First-principles data

According to LDA, yttria (Y2O3) (P21/m) (remark: doubtful: it includes the strain energy of another functional's geometry) has a formation energy per atom of -3.92 eV atom⁻¹. In experiments on Y2O3 (Ia-3), the formation enthalpy is -1905.3 kJ/mol (298 K).

At the PW91 level, ordered Hf0.25Ti0.75N (R-3m) (remark: doubtful: it includes the strain energy of another functional's geometry) shows a formation energy per atom of -1.95 eV atom⁻¹.

At the PBEsol level, a sheet of CuSnO2 shows a formation energy per atom of -0.83 eV atom⁻¹.

According to PBE+D3, Ga4PAs2Sb (P1) (ordered P1 structure with 60% unlike-atom pairs) (remark: doubtful: it includes the strain energy of another functional's geometry) has a formation energy per atom of -0.29 eV atom⁻¹.

At the AM05 level, WTi3Si2Ge2 (Pm) (remark: doubtful: it includes the strain energy of another functional's geometry) shows a formation energy per atom of -0.42 eV atom⁻¹.

According to r2SCAN, HfCoNiSi2 (Cmme) has a formation energy per atom of -0.74 eV atom⁻¹.

At the PET-MAD-S 1.6 (machine-learned potential) level, Nb4C3Si MAX phase shows a formation energy per atom of -0.65 eV atom⁻¹.

At the SevenNet-l3i5 (machine-learned potential) level, VNbCo6 (P4/mmm) shows a formation energy per atom of -0.21 eV atom⁻¹.

According to PBEsol+D3(BJ), InGa2AlP4 (P-4m2) has a formation energy per atom of -0.33 eV atom⁻¹.

According to LDA, ordered Zn0.75Hg0.25Te (P63mc) (remark: doubtful: it includes the strain energy of another functional's geometry) has a formation energy per atom of -0.17 eV atom⁻¹.

At the PBEsol level, TlInAs2 (P4/mmm) shows a formation energy per atom of 0.11 eV atom⁻¹.

According to PBEsol, Fe2Pt3MnNi2 (Pmm2) (remark: not the ground state) has a formation energy per atom of -0.15 eV atom⁻¹.